Calculated properties

1. Pt on Si's site near the interface of pseudomorphic Si0.75Ge0.25 on Si(001), 1.9 Å into the Si from interface 1, at a site bonded to 4 Si: HISS (remark: one site in one model; shallow levels aren't counted) q(E_F = E_VBM), Si₀.₇₅Ge₀.₂₅ 1 e, stable defect charge state at E_F = E_C of Si₀.₇₅Ge₀.₂₅ -1 e
2. Pt on Si's site near the interface of SiO2 on Si0.75Ge0.25(001) strained to Si, 3.4 Å into the Si0.75Ge0.25 from interface 1: HSE06 (remark: one site in one model; shallow levels aren't counted) q(E_F = E_VBM), Si₀.₇₅Ge₀.₂₅ 0.00 e, stable defect charge state at E_F = E_C of Si₀.₇₅Ge₀.₂₅ -1 e